transition-state theory on ωB97M-V//r2SCAN+rVV10 gives the reaction [C4H10O2Si]H* + MoO2Cl2 → [C4H10O2Si]MoO2Cl* + HCl at a full inhibitor layer of butyltrihydroxysilane (bound by Si(nBu)(OH)3 + H* → SiC4H11O2* + H2O; 2.8 per nm²) on amorphous SiO2 with 4.1 OH per nm² (1.45 nm² cell, gas at 10 Pa) (remark: not checked against measurements; one patch of a glass that a learned potential made; the slab has a lower form; with estimated vibrations) a log10 of the net rate per site in s⁻¹ at 250 °C, ignoring competing reactions of 1.7, a log10 of the net rate per site in s⁻¹ at 400 °C, ignoring competing reactions of 1.1 and a log10 of the net rate per site in s⁻¹ at 550 °C, ignoring competing reactions of 0.7.
transition-state theory on rev-vdW-DF2//r2SCAN+rVV10 gives the reaction [C4H9S]* + Ru(tmm)(CO)3 → [C4H9S]Ru(tmm)(CO)2* + CO (Ru(tmm)(CO)3 = tricarbonyl(trimethylenemethane)ruthenium) at a full inhibitor layer of butanethiol (bound by BuSH + OH* → C4H9S* + H2O; 3.1 per nm²) on OH-terminated amorphous Ta2O5 (4.7 OH nm⁻²) (1.27 nm² cell, gas at 10 Pa) (remark: not checked against measurements; an unconfirmed saddle; one patch of a glass that a learned potential made; the slab has a lower form; with estimated vibrations) a log10 of the net rate per site in s⁻¹ at 150 °C, ignoring competing reactions of -18.5, a log10 of the net rate per site in s⁻¹ at 250 °C, ignoring competing reactions of -15.2 and a log10 of the net rate per site in s⁻¹ at 350 °C, ignoring competing reactions of -12.9.